First-principles data

Ag5 Ba2 La1 S6 (C2/m), -1.2% biaxial strain in the (001) plane by GGA-PBEsol => longest Ag–X distance (X = first-shell neighbor) 2.909 Å, lattice strain perpendicular to the (001) planes 0.963 %
Al1 N3 Sc2 (Immm) by GGA-PBEsol => theoretical E_g (direct) 1.507 eV